gaseous SbOF3 (name: trifluorooxoantimony) was studied in binary-encounter-Bethe (BEB) theory on Hartree-Fock orbitals with an ωB97M-V threshold (remark: not checked against measurements), where its total ionisation cross section σ$_{ion}$ for 15 eV electrons equals 0.336 Å², its total ionisation cross section σ$_{ion}$ for 20 eV electrons equals 1.10 Å², its total ionisation cross section σ$_{ion}$ for 30 eV electrons equals 3.30 Å², its total ionisation cross section σ$_{ion}$ for 50 eV electrons equals 5.71 Å², its total ionisation cross section σ$_{ion}$ for 70 eV electrons equals 6.73 Å² and its total ionisation cross section σ$_{ion}$ for 100 eV electrons equals 7.16 Å². gaseous BiF3 (name: bismuth trifluoride) was studied in binary-encounter-Bethe (BEB) theory on Hartree-Fock orbitals with an ωB97M-V threshold (remark: not checked against measurements), where its total ionisation cross section σ$_{ion}$ for 15 eV electrons equals 0.136 Å², its total ionisation cross section σ$_{ion}$ for 20 eV electrons equals 0.911 Å², its total ionisation cross section σ$_{ion}$ for 30 eV electrons equals 2.88 Å², its total ionisation cross section σ$_{ion}$ for 50 eV electrons equals 4.97 Å², its total ionisation cross section σ$_{ion}$ for 70 eV electrons equals 5.83 Å² and its total ionisation cross section σ$_{ion}$ for 100 eV electrons equals 6.18 Å². Within binary-encounter-Bethe (BEB) theory on Hartree-Fock orbitals with an ωB97M-V threshold, gaseous ZrFCl3 (name: trichlorofluorozirconium) (remark: not checked against measurements; Hartree-Fock's electronic state may differ from DFT's) is found to have a total ionisation cross section σ$_{ion}$ for 15 eV electrons of 0.845 Å², a total ionisation cross section σ$_{ion}$ for 20 eV electrons of 3.94 Å², a total ionisation cross section σ$_{ion}$ for 30 eV electrons of 8.21 Å², a total ionisation cross section σ$_{ion}$ for 50 eV electrons of 11.9 Å², a total ionisation cross section σ$_{ion}$ for 70 eV electrons of 12.8 Å² and a total ionisation cross section σ$_{ion}$ for 100 eV electrons of 12.6 Å². gaseous SnF3Br (name: bromotrifluorotin) was studied in binary-encounter-Bethe (BEB) theory on Hartree-Fock orbitals with an ωB97M-V threshold (remark: not checked against measurements), where its total ionisation cross section σ$_{ion}$ for 15 eV electrons equals 0.603 Å², its total ionisation cross section σ$_{ion}$ for 20 eV electrons equals 2.07 Å², its total ionisation cross section σ$_{ion}$ for 30 eV electrons equals 4.96 Å², its total ionisation cross section σ$_{ion}$ for 50 eV electrons equals 7.68 Å², its total ionisation cross section σ$_{ion}$ for 70 eV electrons equals 8.58 Å² and its total ionisation cross section σ$_{ion}$ for 100 eV electrons equals 8.75 Å². gaseous ZrF2Cl2 (name: dichlorodifluorozirconium) was studied in binary-encounter-Bethe (BEB) theory on Hartree-Fock orbitals with an ωB97M-V threshold (remark: not checked against measurements; Hartree-Fock's electronic state may differ from DFT's), where its total ionisation cross section σ$_{ion}$ for 15 eV electrons equals 0.612 Å², its total ionisation cross section σ$_{ion}$ for 20 eV electrons equals 2.81 Å², its total ionisation cross section σ$_{ion}$ for 30 eV electrons equals 6.34 Å², its total ionisation cross section σ$_{ion}$ for 50 eV electrons equals 9.54 Å², its total ionisation cross section σ$_{ion}$ for 70 eV electrons equals 10.5 Å² and its total ionisation cross section σ$_{ion}$ for 100 eV electrons equals 10.6 Å². Within binary-encounter-Bethe (BEB) theory on Hartree-Fock orbitals with an ωB97M-V threshold, gaseous PO2H (name: hydridodioxophosphorus) (remark: not checked against measurements) is found to have a total ionisation cross section σ$_{ion}$ for 15 eV electrons of 0.165 Å², a total ionisation cross section σ$_{ion}$ for 20 eV electrons of 1.06 Å², a total ionisation cross section σ$_{ion}$ for 30 eV electrons of 2.83 Å², a total ionisation cross section σ$_{ion}$ for 50 eV electrons of 4.57 Å², a total ionisation cross section σ$_{ion}$ for 70 eV electrons of 5.19 Å² and a total ionisation cross section σ$_{ion}$ for 100 eV electrons of 5.33 Å². Within binary-encounter-Bethe (BEB) theory on Hartree-Fock orbitals with an ωB97M-V threshold, gaseous BF3(OH2) (name: aquatrifluoroboron) (remark: not checked against measurements; its ionization threshold is unsure) is found to have a total ionisation cross section σ$_{ion}$ for 15 eV electrons of 0.0355 Å², a total ionisation cross section σ$_{ion}$ for 20 eV electrons of 0.506 Å², a total ionisation cross section σ$_{ion}$ for 30 eV electrons of 2.43 Å², a total ionisation cross section σ$_{ion}$ for 50 eV electrons of 4.73 Å², a total ionisation cross section σ$_{ion}$ for 70 eV electrons of 5.78 Å² and a total ionisation cross section σ$_{ion}$ for 100 eV electrons of 6.32 Å². Within binary-encounter-Bethe (BEB) theory on Hartree-Fock orbitals with an ωB97M-V threshold, gaseous IrF5 (name: iridium pentafluoride) (remark: not checked against measurements; its ionization threshold is unsure; Hartree-Fock's electronic state may differ from DFT's) is found to have a total ionisation cross section σ$_{ion}$ for 15 eV electrons of 0.0485 Å², a total ionisation cross section σ$_{ion}$ for 20 eV electrons of 0.475 Å², a total ionisation cross section σ$_{ion}$ for 30 eV electrons of 2.90 Å², a total ionisation cross section σ$_{ion}$ for 50 eV electrons of 5.93 Å², a total ionisation cross section σ$_{ion}$ for 70 eV electrons of 7.35 Å² and a total ionisation cross section σ$_{ion}$ for 100 eV electrons of 8.16 Å².